{"compound": "orthorhombic Re3B", "space_group": "Cmcm", "system": "-1.5% uniaxial deformation along [100], cell otherwise fixed", "method": "DFT (PBEsol)", "mean NN distance [Å]": 2.210, "distance from boron to the closest atom in its first coordination shell [Å]": 2.197, "distance from B to its farthest first-shell neighbor [Å]": 2.223}